DFT results

- Ca5Zn3Ge4O16 (space group P-1): r2SCAN meta-GGA net spin moment 0.0 Bohr magnetons per atom